At the HISS level, the (1 1 0) surface of tetragonal ordered Ge₀.₇₅Si₀.₂₅ (#122) (15.9 Å film, hydrogen-capped) shows a calculated minimum direct energy gap of 1.718 eV.
According to HSE, a slab cut parallel to the (010) plane of Rb₂AgNbS₄ (about 14 Å thick) has a calculated minimum direct energy gap of 2.596 eV.
At the HSE12 level, orthorhombic TlTaSe₃ (#62) shows a calculated minimum direct energy gap of 1.167 eV.
At the GGA-PBEsol level, the (010) surface of InAl2Sb3 (Cc) (20.0 Å film) shows a calculated minimum direct energy gap of 0.882 eV.
According to HISS, InGaB2As4 (P1) has a calculated minimum direct energy gap of 1.140 eV and a hole eff. mass (directional harmonic avg.) of 0.199 m_e.
According to HSE06+D3(BJ), an isolated sheet of monoclinic At₂Br (#5) (2 layers) has a calculated minimum direct energy gap of 1.666 eV and a hole eff. mass (directional harmonic avg.) of 0.991 m_e.
At the HSE level, the (112̄0) surface of trigonal Rb₂HfF₆ (#164) (9.1 Å film) shows a calculated minimum direct energy gap of 7.972 eV.
At the HISS level, the (112̄0) surface of rhombohedral Cd₂Zn₃STe₄ (#160) (6.5 Å film) shows a calculated minimum direct energy gap of 2.838 eV.
According to r²SCAN, the (0 0 1) surface of monoclinic LiBa₂AlS₄ (#11) (15.6 Å film) has a calculated minimum direct energy gap of 2.949 eV.
At the HSE level, trigonal LaHfSbO₆ (#149) shows a calculated minimum direct energy gap of 5.269 eV.
At the HISS level, the (0 0 1) surface of tetragonal LiYF₄ (#88) (5.3 Å film) shows a calculated minimum direct energy gap of 9.979 eV. Measurements on bulk LiYF4 (scheelite, I41/a) find a band gap of 10.3 eV (single crystal).
At the r²SCAN level, the (0 1 0) surface of orthorhombic MgHg₂Se₃ (#44) (12.9 Å film) shows a calculated minimum direct energy gap of 1.167 eV.
According to LDA, the (0 1 0) surface of monoclinic InAlBSb₃ (#8) (6.2 Å film) has a calculated minimum direct energy gap of 0.405 eV.
According to SOGGA, the (112̄0) surface of rhombohedral Mg₂Zn₃Se₄Te (#160) (8.2 Å film) has a calculated minimum direct energy gap of 2.082 eV.
At the SCAN level, In4AlN5 (I-4m2) shows a calculated minimum direct energy gap of 0.384 eV.
At the HSEsol level, the (1 1 0) surface of cubic MgInBi (#216) (5.0 Å film) shows a calculated minimum direct energy gap of 0.535 eV.